At the vdW-DF2 level, GaCl3 adsorbed on the Ir(111)(2×2)-O surface with O in fcc hollows at 1/4 ML (molecular adsorption, coverage 0.98 nm⁻²) (remark: not checked against measurements; counts from the monomer, though the vapour can be largely dimers; at best metastable, as a reacted form is lower in r2SCAN+rVV10) shows an adsorption energy (negative if bound) of -1.21 eV.
At the scalar-relativistic MP2 level, a neutral O atom interacting with a neutral Pd atom in vacuum (lowest electronic state found, classical scattering, repulsive part of the potential, vs. center-of-mass energy) (remark: not checked against measurements) shows a momentum-transfer cross section (at 100 eV) of 2.62 Å², a momentum-transfer cross section (at 300 eV) of 1.59 Å² and a momentum-transfer cross section (at 1000 eV) of 0.827 Å².
According to B3LYP-D4/C-PCM with no outer waters, [Sn(C2O4)(OH)2]2− in water (distorted seesaw, singlet, ligand bound by 2 carboxyl O; ligand, in any protonation state: oxalate) has a shortest bond length from Sn to the ligand's carboxyl O of 2.284 Å, a longest bond length from Sn to the ligand's carboxyl O of 2.680 Å, a shortest bond length from Sn to hydroxide of 2.109 Å and a longest bond length from Sn to hydroxide of 2.153 Å.
According to LDA, wurtzite AlN with Zn on 2.08% of the cation sites and O on 2.08% of the anion sites (fully relaxed, single Al47ZnN47O SQS, single domain) (remark: not checked against measurements) has a piezoelectric constant e33 of 1.63 C/m², a piezoelectric constant e31 of -0.65 C/m², a piezoelectric constant e15 of -0.36 C/m² and a piezoelectric constant e31,f of a clamped film of -1.14 C/m².
At the r2SCAN-D4//ωB97X-D3(BJ) level, the gas-phase dissociation nPrSH → CH2CH2SH + CH3 (parent molecule: 1-propanethiol) (remark: not checked against measurements) shows a bond dissociation energy at 0 K of 3.35 eV.
According to LAK + Boltzmann transport, fcc Rh(111) with one adsorbed Si atom per cell (100 Å² surface cell) (remark: the same calculation in r2SCAN missed its lab check) has a diffuseness 1 - p of electron scattering (share of drift momentum lost, 0 if specular) of 0.781, an added resistivity times thickness per surface of a thick film of 4.04 μΩ cm nm, a diffuse-scattering cross-section per defect of 12.7 Å² and a rise in resistivity times thickness over the clean surface's, scaled to one defect per nm² of 0.66 μΩ cm nm.
At the B3LYP-D4/C-PCM level, NH2O⁻-mediated Si–O bond scission in the SiO2 model cluster Si(OH)3-OSiH3 in water (extra explicit waters: 3, etchant: 1 M, mechanism: associative) (remark: this method missed its lab check) shows a Gibbs energy rise at 25 °C (between the two points that set ωB97M-V's barrier) of 79.4 kJ/mol.
At the r2SCAN-D4/SMD//B3LYP-D4 level, the aqueous-phase reaction between HF and Hf(NH2)3(NHHf(NH2)3) producing HfF(NH2)3 and Hf(NH2)4 (in pure water, 1 M undissociated molecules, continuum solvation only) (remark: checked against only a few measurements; the continuum hydrates HF too weakly) shows a Gibbs energy of reaction at 25 °C of -119.0 kJ/mol.
According to r2SCAN-D4//ωB97X-D3(BJ), gaseous SiCl2(OSiMe3) (name: dichloro(trimethylsiloxo)silicon) (remark: not checked against measurements) has a vertical ionization energy of 8.62 eV, an adiabatic ionization energy of 7.06 eV, a vertical electron affinity of 1.21 eV, an adiabatic electron affinity of 2.31 eV and an anion vertical detachment energy of 3.28 eV.
According to detailed balance with unit sticking on r2SCAN+rVV10//rev-vdW-DF2, RuF4 on the (0001) surface of ruthenium (remark: the same calculation in rev-vdW-DF2 missed its lab check on binding energies; some starts fell apart, so it may be short-lived) has a log10 of the desorption rate constant in s⁻¹ (200 °C) of -26.6, a log10 of the desorption rate constant in s⁻¹ (300 °C) of -18.8 and a log10 of the desorption rate constant in s⁻¹ (400 °C) of -13.4.
At the r2SCAN on r2SCAN+rVV10 geometries level, a C atom (bonded to 3 H and C; one of 6 alike) of gaseous bis(tert-butylimido)bis(dimethylamido)tungsten (W(NtBu)2(NMe2)2) (molecule in vacuo) shows a Bader charge of C (ground state) of 0.03 e and a Bader charge of C (with the core hole, counting its charge) of -1.08 e.
According to PBEsol, the band of the N-H stretch of weakly hydrogen-bonded NH2 bonded to Hf and Si (the lower in wavenumber of 2 such; one mode per cell) at the reacting site after the step N-HfCl3* + NH3 → N-HfCl2(NH2)* + HCl (earlier: HfCl4 binds at N-H and loses Cl as HCl) on (0001) face of beta-Si3N4 carrying 6.0 NH2 sites and 6.0 NH sites per nm² (1.5 nm² per periodic cell) (remark: not checked against measurements; the product may have lower forms) has an infrared intensity (per cell, field normal to the surface) of 40 km/mol.